According to r2SCAN ΔSCF on r2SCAN+rVV10 geometries, a surface Ru atom (bonded to O and 9 Ru, and to Cl of the adsorbate; 1.1 Å below the adsorbate-free surface's top heavy atom; one of 4 alike) beside reacted Si2Cl6 (split into Cl4Si2 (on O and Ru) and 2 × Cl (on Ru)) on Ru(0001), with a quarter layer of O in hcp hollows (2×2) (coverage 0.99 per nm²) (remark: its lab check passed, but had no case like this; other products may be lower) has a Ru 3d5/2 binding energy (referenced to the Fermi level, calibrated to one measured line) of 280.19 eV, a Ru 3d5/2 BE shift from the substrate signal of 0.20 eV, an initial-state contribution to the substrate-referenced ruthenium 3d5/2 binding-energy shift of 0.26 eV and a Ru 3d5/2 final-state shift vs. the substrate line of -0.06 eV.